{"formula": "otherwise clean Si(001)-2×1", "case": "reaction SiH2* → SiH* + H* (decomposition of an adsorbed fragment; the group's H moves to a surface Si atom that is bonded to its site) bridging neighbouring atoms of two dimers in one row (Si and Si), 2.36 nm² cell", "xc": "rev-vdW-DF2//r2SCAN+rVV10", "remark": "r2SCAN+rVV10 missed its lab check on barriers; the reference surface relaxed to a lower form", "activation barrier [eV]": 0.75, "reverse barrier [eV]": 0.77}
{"formula": "4H-SiC(0001), with one H on each top Si atom", "case": "etch step (*C)3SiH + I(g) → (*C)3Si• + HI(g) (I• taking H), 0.98 nm² cell", "xc": "rev-vdW-DF2//r2SCAN+rVV10", "remark": "r2SCAN+rVV10 missed its lab check on barriers; no saddle was found; on the hexagonally stacked one of this polytype's two terraces; semilocal DFT tends to lower or remove radicals' barriers", "activation barrier (from the adsorbed state) [eV]": 0.93}
{"formula": "H:Si₀.₅Ge₀.₅(100)-2×1 (two H per dimer, one on each atom)", "case": "reaction Si-H* + HfCl4 → Si-HfCl3* + HCl (ligand exchange on a hydrogen-ended surface), surface cell area 1.22 nm²", "xc": "HSE06-D3(BJ)//r2SCAN+rVV10", "remark": "not checked against measurements; one random arrangement of the alloy", "activation barrier (from the adsorbed state) [eV]": 1.59, "transition-state energy (relative to the separated reactants) [eV]": 0.89, "reverse barrier (from the adsorbed products) [eV]": 0.21, "overall barrier (largest rise from any state to a later one, desorption included) [eV]": 1.79}
{"formula": "Al(111) with 0.9 Br per nm² on its terrace", "case": "etch step *Al + *Br → AlBr(g) (the Al is an adatom, and takes Br from the terrace), 1.10 nm² cell", "xc": "r2SCAN+rVV10", "remark": "not checked against measurements; the saddle may be that of another motion", "activation barrier (from the start of the path) [eV]": 0.01, "reverse barrier (from the adsorbed products) [eV]": 0.20, "overall barrier (largest rise from any state to a later one, desorption included) [eV]": 1.45}
{"formula": "bare cubic TaN(100), distorted", "case": "reaction MoO2Cl2 → MoOCl2* + O*, 1.54 nm² cell", "xc": "rev-vdW-DF2//r2SCAN+rVV10", "remark": "r2SCAN+rVV10 missed its lab check on barriers; a higher saddle may lie on the way; its electronic state is in doubt; other bonds change too; the ideal slab's distortion is peculiar to this cell; the saddle may be that of another motion", "activation barrier (from the adsorbed state) [eV]": 1.23, "transition-state energy (relative to the separated reactants) [eV]": -4.58}
{"formula": "OH-terminated amorphous SiO₂ (4.1 OH/nm²)", "case": "reaction O-H* + (O)2SiCl2* → (O)3SiCl* + HCl (later ligand exchange; following O-H* + SiCl4 → O-SiCl3* + HCl and then O-H* + O-SiCl3* → (O)2SiCl2* + HCl; the grafted Si is bonded to two O of the surface), surface cell area 1.45 nm²", "xc": "ωB97M-V//r2SCAN+rVV10 with a CCSD(T) cluster correction", "remark": "r2SCAN+rVV10 missed its lab check on barriers; a higher saddle may lie on the way; may be largely strain; one patch of a glass that a learned potential made", "activation barrier [eV]": 2.11, "reverse barrier (from the adsorbed products) [eV]": 1.41}
{"formula": "bare Pt(111)", "case": "reaction Hf(NEtMe)4 → Hf(NEtMe)3* + NEtMe* (Hf(NEtMe)4 = tetrakis(ethylmethylamido)hafnium), 1.07 nm² cell", "xc": "rev-vdW-DF2//r2SCAN+rVV10", "remark": "r2SCAN+rVV10 missed its lab check on barriers; crowded by its periodic images; its electronic state is in doubt; the saddle may be that of another motion", "activation barrier (from the adsorbed state) [eV]": 0.65, "transition-state energy (relative to the separated reactants) [eV]": -2.76}
{"formula": "Ge(001)-2×1, otherwise covered with H, at −3.0% in-plane strain", "case": "reaction Cl* + H* → HCl(g) (recombinative desorption) at the two atoms of one dimer (Ge-Cl and Ge-H), surface cell area 2.41 nm²", "xc": "r2SCAN+rVV10", "remark": "this method missed its lab check on barriers", "activation barrier [eV]": 1.79, "reverse barrier (from the adsorbed products) [eV]": 0.02, "overall barrier (largest rise from any state to a later one, desorption included) [eV]": 2.09}
{"formula": "otherwise H-covered GaN(0001), strained by −1.5% in its plane", "case": "reaction CH3* + H* → CH4(g) (recombinative desorption) at two neighbouring top atoms (Ga-CH3 and Ga-H), H on three top atoms in four, 1.02 nm² cell", "xc": "rev-vdW-DF2//r2SCAN+rVV10", "remark": "r2SCAN+rVV10 missed its lab check on barriers", "activation barrier [eV]": 2.32, "reverse barrier (from the adsorbed products) [eV]": 0.53}
{"formula": "AlN (10-10) surface, NH₂:Al = 1:1 and H:N = 1:1 in the top layer, NH₂ on Al and H on N", "case": "reaction N-AlCl2* + H → N-AlCl* + HCl (ligand's removal by a hydrogen atom; following N-H* + AlCl3 → N-AlCl2* + HCl; the grafted Al is bonded to one N and two NH2 of the surface), surface cell area 0.93 nm²", "xc": "rev-vdW-DF2//r2SCAN+rVV10", "remark": "not checked against measurements", "activation barrier (from the adsorbed state) [eV]": 0.61, "transition-state energy (relative to the separated reactants) [eV]": 0.48, "reverse barrier (from the adsorbed products) [eV]": 0.06, "overall barrier (largest rise from any state to a later one, desorption included) [eV]": 0.73}
{"formula": "NH₂/NH-terminated amorphous Si₃N₄ (4.3 NH₂/nm², 4.3 NH/nm²)", "case": "reaction N-H* + Ru(C6H6)(chd) → N-Ru(C6H6)(chd·H)* (Ru(C6H6)(chd) = (benzene)(1,3-cyclohexadiene)ruthenium), 1.16 nm² surface unit cell", "xc": "optB88-vdW//r2SCAN+rVV10", "remark": "r2SCAN+rVV10 missed its lab check on barriers; a lower path may exist; its edge-sharing tetrahedra may be unusually reactive; one patch of a glass that a learned potential made; other bonds change too; the slab has a lower form", "activation barrier (from the adsorbed state) [eV]": 1.63, "transition-state energy (relative to the separated reactants) [eV]": 0.59}
{"formula": "bare Ru(0001)", "case": "reaction benzotriazole → C6H5N3* (with its ring open), 1.01 nm² cell", "xc": "RPBE//r2SCAN+rVV10", "remark": "r2SCAN+rVV10 missed its lab check on barriers", "activation barrier (from the adsorbed state) [eV]": 0.16, "transition-state energy (relative to the separated reactants) [eV]": -0.05}